Co3OF5 in Pmn21 / r2SCAN+U / energy above the convex hull 47 meV per atom / crystal density 4.73 g/cm3